Computed values

YF3 (P-3c1) by r²SCAN+rVV10 => net moment 0.00 μB per atom
Ag2CdGeTe3Se (Cm) by r2SCAN => bulk modulus 44 GPa
HgCdAsCl (Pmma) by r²SCAN+rVV10 => bulk modulus 28 GPa
Sr2RhO3 (Immm) by HSE06 => calculated least direct gap 1.41 eV
Sc5Ru (C2/m) by r2SCAN => elongation of the equilibrium shape 1.14, flatness of the equilibrium shape 1.15, share of the equilibrium shape on its main form of face 17 %, mean surface energy of the equilibrium shape 1.291 J/m², formation energy of a 5 nm particle 0.004 eV per atom, sphericity of the equilibrium shape 0.94
AgZnGaSe3 (I-42d) by r²SCAN+rVV10 => shear modulus 21 GPa, Young's modulus 57 GPa
Ta2CrB6 (P6/mmm) by r²SCAN+rVV10 => bulk modulus 278 GPa
Zr5As2Te4 (R-3m) by r²SCAN+D4 => energy of formation -1.16 eV per atom
Sr3PbZr4(AsO4)8 (C2) by PBEsol => volume 14.9 Å³ per atom
MgMo2O4 (Fd-3m), (211) surface by r²SCAN+U+rVV10 (remark: may be polar) => surface energy 2.08 J/m²
hollandite TiO2 (I4/m) by the study of doping limits (r²SCAN, against HSE06's band edges) => p-type doping limit above the valence-band top 1.81 eV, n-type doping limit below the conduction-band bottom 0.52 eV
lithium borocarbide (LiBC) (P-6m2), NM calculation by r2SCAN => energy of formation -0.43 eV per atom
ScPtP (P-6m2) by r2SCAN => calculated band gap 0.00 eV
Mo7TcS16 (Amm2) by r²SCAN+rVV10 => net moment 0.00 μB per atom
Cd3BeS4 (I-42m), start: r²SCAN by GW (G₀W₀@r²SCAN) => calculated band gap 3.06 eV
AgTe5 (P-1) by r²SCAN+D4 => volume 30.2 Å³ per atom